[r2SCAN+rVV10] rhombohedral Li₂CdSnBr₆ in R3: electron density of states mass = 3.1 m_e, effective density of conduction states at 300 K = 1.4e+20 per cm³, distance to the next conduction band = 0.86 eV, hole mass = 2.7 m_e, hole density of states mass = 8.0 m_e, effective density of valence states at 300 K = 5.7e+20 per cm³